Compound	Symmetry	Method	C*	L*	a* (+ red, − green)	b* color value (+ yellow, − blue)	Smallest eigenvalue of the plasma frequency tensor [eV]	Ratio of the two largest principal plasma energies (smaller/larger)
tetragonal Mo7TaK8O24	No. 123	r2SCAN	69	38	69	1	3.66	0.78